Task: estimate the r2SCAN result for an added oxygen atom in amorphous Ti$_{42}$Si$_8$N$_{50}$ (in one cell, at the highest saddle of the easiest endless path, with nearby atoms Ti 1.88, Ti 2.02, Si 2.25 Å away) (remark: a learned potential made the glass).
Answer: imaginary vibrational frequency of O in the fixed host (lowest of three modes) 323 cm⁻¹, second-highest of the three vibrational frequencies of O in the frozen host 337 cm^-1 and highest of the three local vibrational mode (LVM) frequencies of O in the frozen host 586 cm^-1